First-principles data

[rev-vdW-DF2] CH adsorbed on η2-CuAl(001) terminated by Al and Cu (axes b < c < a): shortest interfacial C–Al bond, adsorbate C to surface Al = 1.95 angstrom, shortest interfacial C–Cu bond, adsorbate C to surface Cu = 2.17 angstrom, intramolecular C–H bond length of the adsorbed species = 1.10 angstrom
[rev-vdW-DF2] CH₃CCH₃ on Al-terminated NiAl(100): shortest interfacial C–Al bond, adsorbate C to surface Al = 2.06 angstrom, intramolecular C–H bond length of the adsorbed species = 1.11 angstrom, C–C bond distance in the adsorbate = 1.53 angstrom
[rev-vdW-DF2] CH3CH adsorbed on Al-terminated D023-ZrAl3(110): shortest interfacial C–Al bond, adsorbate C to surface Al = 2.00 angstrom, longest C-H bond length in the adsorbate = 1.11 angstrom, C–C bond distance in the adsorbate = 1.53 angstrom
[rev-vdW-DF2] cyclo[CCCH₂CHCHCHCHCH] adsorbed on Al/Cu-terminated θ-CuAl₂(101): shortest interfacial C–Al bond, adsorbate C to surface Al = 2.02 angstrom, shortest interfacial C–Cu bond, adsorbate C to surface Cu = 2.15 angstrom, r_max(C–C), adsorbate-internal bonds = 1.54 angstrom
[rev-vdW-DF2] CH₃ adsorbed on Al-terminated γ-TiAl(110) precovered with 7.3 Br per nm², periodic surface cell of 1.37 square nanometres (remark: the surface itself rearranges; an adsorbed state may be short-lived; the layer has a lower arrangement that the search missed; may include a further rebuilding of the surface): shortest interfacial C–Al bond, adsorbate C to surface Al = 1.99 angstrom, intramolecular C–H bond length of the adsorbed species = 1.10 angstrom